CaRh2GaP (I4mm) by r2SCAN meta-GGA => electrons per atom (filled shells, Rh 4d) 8.4, band centre from the Fermi level (filled shells, Rh 4d) -3.12 eV, electrons per atom (filled shells, Ga 4s) 1.3, band centre from the Fermi level (filled shells, Ga 4s) -6.76 eV, electrons per atom (filled shells, Ga 4p) 2.3, band centre from the Fermi level (filled shells, Ga 4p) -3.27 eV
Cu2MgO4 (P3m1) by r2SCAN meta-GGA => electrons per atom (filled shells, Cu 3d) 8.9, band centre from the Fermi level (filled shells, Cu 3d) -3.74 eV, electrons per atom (filled shells, O 2p) 5.1, band centre from the Fermi level (filled shells, O 2p) -3.30 eV
Y3IrAgAuIn3 (P-6) by r2SCAN meta-GGA => electrons per atom (filled shells, Au 5d) 9.6, band centre from the Fermi level (filled shells, Au 5d) -4.89 eV, electrons per atom (filled shells, In 5s) 1.2, band centre from the Fermi level (filled shells, In 5s) -5.92 eV, electrons per atom (filled shells, In 5p) 2.4, band centre from the Fermi level (filled shells, In 5p) -2.53 eV
KNaGeO3 (Pna21) by r2SCAN meta-GGA => electrons per atom (filled shells, K 3p) 6.0, band centre from the valence band top (filled shells, K 3p) -11.81 eV, electrons per atom (filled shells, Ge 4s) 0.6, band centre from the valence band top (filled shells, Ge 4s) -6.58 eV, electrons per atom (filled shells, Ge 4p) 1.0, band centre from the valence band top (filled shells, Ge 4p) -3.44 eV
Li4NiGeO6 (C2) by r2SCAN+U => electrons per atom (filled shells, Ni 3d) 8.0, band centre from the valence band top (filled shells, Ni 3d) -3.44 eV, electrons per atom (filled shells, Ge 4s) 0.6, band centre from the valence band top (filled shells, Ge 4s) -6.96 eV, electrons per atom (filled shells, Ge 4p) 0.9, band centre from the valence band top (filled shells, Ge 4p) -4.28 eV
La2Cu2Al3 (C2/m) by r2SCAN meta-GGA => electrons per atom (filled shells, Al 3p) 2.3, band centre from the Fermi level (filled shells, Al 3p) -2.80 eV
C8H11ClN4S (P-1) by r2SCAN+rVV10 => electrons per atom (filled shells, S 3p) 3.8, band centre from the valence band top (filled shells, S 3p) -2.76 eV, electrons per atom (filled shells, Cl 3p) 5.1, band centre from the valence band top (filled shells, Cl 3p) -3.88 eV
Sr2Pt4SnSi3 (P-4m2) by r2SCAN meta-GGA => electrons per atom (filled shells, Pt 5d) 9.1, band centre from the Fermi level (filled shells, Pt 5d) -3.94 eV, electrons per atom (filled shells, Sn 5s) 1.4, band centre from the Fermi level (filled shells, Sn 5s) -8.03 eV, electrons per atom (filled shells, Sn 5p) 2.8, band centre from the Fermi level (filled shells, Sn 5p) -3.72 eV
Ba5As3H (P63/mcm) by r2SCAN+rVV10 => electrons per atom (filled shells, Ba 5p) 6.0, band centre from the valence band top (filled shells, Ba 5p) -13.69 eV, electrons per atom (filled shells, As 4s) 1.8, band centre from the valence band top (filled shells, As 4s) -9.30 eV, electrons per atom (filled shells, As 4p) 4.9, band centre from the valence band top (filled shells, As 4p) -1.37 eV
Sr5Al2As6 (Pbam) by r2SCAN+rVV10 => electrons per atom (filled shells, Al 3p) 1.9, electrons per atom (filled shells, As 4s) 1.7, band centre from the valence band top (filled shells, As 4s) -10.31 eV, electrons per atom (filled shells, As 4p) 4.4, band centre from the valence band top (filled shells, As 4p) -2.10 eV
HfFeNiAl (F-43m) by r2SCAN meta-GGA => electrons per atom (filled shells, Hf 5d) 3.2, band centre from the Fermi level (filled shells, Hf 5d) -2.71 eV, electrons per atom (filled shells, Fe 3d) 7.0, band centre from the Fermi level (filled shells, Fe 3d) -1.50 eV, electrons per atom (filled shells, Ni 3d) 8.8, band centre from the Fermi level (filled shells, Ni 3d) -2.45 eV
InGaBi (I4mm) by r2SCAN+rVV10 => electrons per atom (filled shells, Ga 4p) 1.7, electrons per atom (filled shells, Bi 6s) 1.8, band centre from the Fermi level (filled shells, Bi 6s) -10.63 eV, electrons per atom (filled shells, Bi 6p) 2.9, band centre from the Fermi level (filled shells, Bi 6p) -2.94 eV
TbNi2Sb2 (P4/nmm) by r2SCAN meta-GGA => electrons per atom (filled shells, Sb 5p) 3.6, band centre from the Fermi level (filled shells, Sb 5p) -4.17 eV
M-SbOF by r2SCAN+rVV10 => electrons per atom (filled shells, F 2p) 5.6, band centre from the valence band top (filled shells, F 2p) -3.84 eV
Pb2Pd(SeO3)2Cl2 (P21/c) by r2SCAN meta-GGA => electrons per atom (filled shells, Se 4p) 2.1, band centre from the valence band top (filled shells, Se 4p) -5.35 eV, electrons per atom (filled shells, Cl 3p) 5.4, band centre from the valence band top (filled shells, Cl 3p) -2.70 eV, electrons per atom (filled shells, O 2p) 4.9, band centre from the valence band top (filled shells, O 2p) -3.42 eV
Sr2NiTeO6 (Fm-3m) by r2SCAN+U => electrons per atom (filled shells, O 2p) 5.2, band centre from the valence band top (filled shells, O 2p) -2.28 eV